α-cristobalite SiO2(101) with 4.9 single silanols per nm², band of the Si-O stretch of OH bonded to Si (2 modes per cell) at the reacting site after the step Ge-O-H* + Hf(NMe2)4 → Ge-O-Hf(NMe2)3* + HNMe2 (earlier: GeCl4 binds at O-H and loses Cl as HCl, then H2O replaces the grafted group's Cl with OH, releasing HCl (three times)), 1.6 nm² cell / rev-vdW-DF2 (remark: such values missed their lab check in r2SCAN+rVV10; the product may have lower forms) / intensity-weighted centroid of the harmonic frequencies 914 1/cm